Simulation summary

crystal & space group & system & theory & remark & surface energy [J/m2] & experiment \\
\hline
AgLiCl2 & R-3m & (10-10) surface, 8.6 Å film & DFT (PBEsol) & - & 0.27 & - \\
tetragonal Ga$_{3}$Ir & P4$_{2}$/mnm, tetragonal & (100) face, 9.7 Å thick & PET-OMat-S (machine-learned potential) & - & 1.34 & - \\
orthorhombic ordered Ba$_{1.5}$Sr$_{0.5}$Bi & Immm, orthorhombic & (100) face, 5.3 Å thick & DFT (PBE) & - & 0.29 & - \\
orthorhombic SnNi$_{3}$ & Pmmn, orthorhombic & (100) face, 4.2 Å thick & DFT (PBEsol) & - & 1.63 & - \\
orthorhombic FeMo$_{2}$ & Fmmm, orthorhombic & (001) face, 19.3 Å thick & PW91 & doubtful: it includes the strain energy of another functional's geometry & 3.01 & - \\
Nb2Mo3 & C2/m & (100) surface, 13.0 Å film & DFT (r2SCAN) & - & 3.10 & - \\
LaSO & Cmce & (110) surface, 10.9 Å film & DFT (LDA) & - & 1.20 & - \\
orthorhombic CuSrO$_{2}$ & Cmcm, orthorhombic & (001) face, 3.9 Å thick & DFT (PBEsol) & - & 0.92 & - \\
Pt2Mo-type Ni$_{2}$V & - & (010) face, 8.8 Å thick & DFT (LDA) & - & 3.71 & - \\
Sc2AlN3 & I4/mmm & (001) surface, 13.1 Å film & DFT (r2SCAN) & doubtful: it includes the strain energy of another functional's geometry & 1.08 & - \\
3R-GaAgO$_{2}$ & - & (11$\bar{2}$0) face, 7.5 Å thick & DFT (LDA) & doubtful: it includes the strain energy of another functional's geometry & 1.29 & - \\
cinnabar HgTe & - & (10$\bar{1}$0) face, 15.1 Å thick & DFT (PBE) & - & 0.12 & - \\
rhombohedral ordered CdS$_{0.6}$Se$_{0.2}$Te$_{0.2}$ & R3m, rhombohedral & (11$\bar{2}$0) face, 4.2 Å thick & DFT (r2SCAN) & - & 0.30 & - \\
wurtzite GaAs & P63mc & (10-10) surface, 13.9 Å film & PBE+D3(BJ) & doubtful: it includes the strain energy of another functional's geometry & 0.72 & GaAs (zinc-blende, F-43m): surface energy = 0.86 J/m² ((110) face) \\
Ga-I & - & (010) face, 3.8 Å thick & DFT (PBEsol) & - & 0.72 & Ga (Cmce): mean surface energy = 0.767 J/m² (283 to 293 K) \\
monoclinic GeSiN$_{2}$O & P2$_{1}$, monoclinic & (100) face, 9.6 Å thick & MACE-MPA-0 (machine-learned potential) & - & 1.59 & - \\
rhombohedral Ti$_{2}$CO & R$\bar{3}$m, rhombohedral & (11$\bar{2}$0) face, 4.5 Å thick & MACE-MPA-0 (machine-learned potential) & - & 2.82 & - \\
B1 SrS & - & (001) face, 12.0 Å thick & DFT (PBEsol) & - & 0.44 & - \\
cubic ordered K$_{0.5}$Rb$_{0.5}$Au & Fm$\bar{3}$m, cubic & (110) face, 5.8 Å thick & PET-MAD-S 1.6 (machine-learned potential) & - & 0.22 & - \\
NbAs2 & C2/m & (100) surface, 12.2 Å film & DFT (PBEsol) & - & 1.65 & - \\
hexagonal BeZrSi & P6$_{3}$/mmc, hexagonal & (11$\bar{2}$0) face, 9.3 Å thick & PET-OMat-S (machine-learned potential) & - & 2.15 & - \\
orthorhombic perovskite SnSrO$_{3}$ & Pnma, orthorhombic & (100) face, 11.6 Å thick & DFT (PBE) & - & 1.09 & - \\
monoclinic ordered AlAs$_{0.75}$Sb$_{0.25}$ & Cm, monoclinic & (010) face, 10.3 Å thick & DFT (PBEsol) & - & 0.72 & - \\
ZnWO4 & P2/c & (001) surface, 7.4 Å film & DFT (PBE) & doubtful: it includes the strain energy of another functional's geometry & 0.93 & - \\
Nb2CN & Imm2 & (100) surface, 7.5 Å film & DFT (PBEsol) & doubtful: it includes the strain energy of another functional's geometry & 3.10 & - \\
rock salt ScSb & - & (001) face, 14.7 Å thick & DFT (PBE) & - & 0.53 & - \\
monoclinic AlBN$_{2}$ & Cm, monoclinic & (010) face, 8.1 Å thick & DFT (PBE) & doubtful: it includes the strain energy of another functional's geometry & 1.34 & - \\
rhombohedral ordered In$_{0.5}$Al$_{0.5}$Sb & R3m, rhombohedral & (11$\bar{2}$0) face, 4.5 Å thick & DFT (PBEsol) & - & 0.44 & - \\
hexagonal VBC & P$\bar{6}$m2, hexagonal & (11$\bar{2}$0) face, 5.5 Å thick & DFT (PBE) & doubtful: it includes the strain energy of another functional's geometry & 1.46 & - \\
cubic InAs & Pa$\bar{3}$, cubic & (001) face, 11.3 Å thick & DFT (PBE) & - & 0.34 & InAs (F-43m): surface energy = 0.43 J/m² (single crystal, (110) face, indentation) \\
hexagonal Co$_{3}$Ge$_{2}$ & P$\bar{6}$m2, hexagonal & (11$\bar{2}$0) face, 3.9 Å thick & SevenNet-l3i5 (machine-learned potential) & - & 1.36 & - \\
RhNiAl2 & P4/mmm & (110) surface, 8.3 Å film & DFT (PBEsol) & - & 1.84 & - \\